Simulation summary

[DFT (PBEsol)] hydroxylated MgO(111), with 13.1 bridging OH per nm², band of the bend of OH bonded to three Mg and Mo (the lower in wavenumber of 2 such; one mode per cell) at the reacting site after the step O-H* + MoO2Cl2 → O-MoO2Cl* + HCl, 0.9 nm² cell (remark: not checked against measurements; the product may have lower forms): infrared intensity per cell for polarization perpendicular to the surface = 0.0 km/mol
[DFT (PBEsol)] β-Si3N4(0001) with surface densities of 6.0 nm⁻² for NH2 and 6.0 nm⁻² for NH, band of the C-H stretch of CH3 bonded to N (the 3rd highest in wavenumber of 3 such; 3 modes per cell) at the reacting site after the step N-H* + SiMe2(NMe2)2 → N-SiMe(NMe2)2* + CH4, 1.5 nm² supercell (remark: not checked against measurements; the product may have lower forms): infrared intensity per cell for polarization perpendicular to the surface = 130 km/mol
[DFT (PBEsol)] AlN(10-10) with NH2 and H coadsorbed one per site on all first-layer Al and N atoms respectively, band of the bend of NH bonded to three Al (the highest in wavenumber of 3 such; one mode per cell) at the reacting site after the step N-H* + HfCl4 → N-HfCl3* + HCl, 0.9 nm² supercell (remark: not checked against measurements; the product may have lower forms): infrared intensity per cell for polarization perpendicular to the surface = 0.3 km/mol
[r²SCAN+rVV10] clean Si(111)-2×2 with adatoms, band of the Si-H stretch of SiH bonded to four Si (one mode per cell) at the reacting site after the step PH3(g) → PH2* + H* (at an adatom and the nearest rest atom (bare Si and bare Si)), 1.5 nm² supercell (remark: not checked against measurements; this method's intensities are noisy on Si and Ge, and weak ones by twofold or more; the product may have lower forms): infrared intensity per cell for polarization perpendicular to the surface = 50 km/mol
[DFT (PBEsol)] hydroxyl-covered (0001) face of alpha-Al2O3 with 15.3 bridged OH groups/nm², band of the O-Si stretch of SiH2 bonded to Cl and O (one mode per cell) at the reacting site after the step O-H* + SiH2Cl2 → O-SiH2Cl* + HCl, 1.4 nm² supercell (remark: not checked against measurements; the product may have lower forms): infrared intensity per cell for polarization perpendicular to the surface = 66 km/mol
[r²SCAN+rVV10] OH-terminated α-cristobalite SiO2(101) with 4.9 single Si-OH groups per nm², band of the rock of CH3 bonded to N (the 3rd highest in wavenumber of 3 such; 4 modes per cell) at the reacting site before the step O-Hf(C5H5)(NMe2)2* → O-HfH(C5H5)(NMe2)* + MeN=CH2 (earlier: HfCp(NMe2)3 binds at O-H and loses NMe2 as HNMe2), 1.6 nm² supercell (remark: not checked against measurements): infrared intensity per cell for polarization perpendicular to the surface = 20 km/mol
[r²SCAN+rVV10] hydroxyl-terminated hexagonal La2O3(0001) with a surface OH density of 10.0 nm⁻², band of the O-H stretch of hydrogen-bonded OH bonded to two La (one mode per cell), 1.2 nm² supercell (remark: not checked against measurements; one of several forms of this termination): infrared intensity per cell for polarization perpendicular to the surface = 5.0 km/mol
[rev-vdW-DF2] clean Si0.5Ge0.5(001)-2×1, band of the Si-H stretch of SiH bonded to two Ge and Si (one mode per cell) at the reacting site after the step GeH4(g) → GeH3* + H* (at the two atoms of one dimer (bare Si and bare Si)), 2.5 nm² supercell (remark: not checked against measurements; the product may have lower forms): infrared intensity per cell for polarization perpendicular to the surface = 15 km/mol